DFT results

| formula | system | functional | remark | ⁶⁷Zn quadrupolar coupling constant C_Q [MHz] |
|---|---|---|---|---|
| amorphous In-Zn oxide (In:Zn = 1:5) | Zn atom (bonded to 4 O; 3.53 Å from the defect) at an O vacancy holding two H (charge 0; as two H on metals; the missing O was bonded to 2 In and 2 Zn; nearest metals Zn at 2.1 Å, Zn at 2.1 Å, In at 2.2 Å, In at 2.8 Å and Zn at 3.2 Å) | LAK on r²SCAN geometries | such values missed their lab check; a learned potential made the glass | 8.5 |